crystal  symmetry  functional  enthalpy of formation [eV atom⁻¹]
Hf3Co2Ni2Si5  Pmm2  SevenNet-l3i5 (machine-learned potential)  -0.65